First-principles data

AM05 run on PdNiSi₂ (Pmn2₁), (010) surface plane, 16.0 Å thick layer (remark: doubtful: it includes the strain energy of another functional's geometry) finished: surface formation energy = 2.01 J m-2
DFT-PBE run on LiNbS₃ (R3c), (11-20) surface plane, 6.3 Å thick layer finished: surface formation energy = 0.25 J m-2
rVV10 run on FeB-type TiSi, (100) surface plane, 16.1 Å thick layer (remark: doubtful: it includes the strain energy of another functional's geometry) finished: surface formation energy = 2.54 J m-2
MEAM (force field) run on fcc Ni, (001) surface plane, 10.4 Å thick layer finished: surface formation energy = 1.94 J m-2; vs experiment: Ni (Fm-3m): mean surface energy 1.94 J/m² (at melting point, in vacuum, zero creep)
DFT-r2SCAN run on Ge₅STe₄ (Cm), (010) surface plane, 4.1 Å thick layer (remark: doubtful: it includes the strain energy of another functional's geometry) finished: surface formation energy = 0.17 J m-2
DFT-PBEsol run on Si₂CGe (P3m1), (11-20) surface plane, 5.1 Å thick layer finished: surface formation energy = 0.79 J m-2
EAM (force field) run on Pd2Au3Ag (C2/m), (010) surface, 12.8 Å film finished: surface formation energy = 1.45 J m-2
SevenNet-0 (machine-learned potential) run on α-Ta₂C, (10-10) surface plane, 8.0 Å thick layer finished: surface formation energy = 3.15 J m-2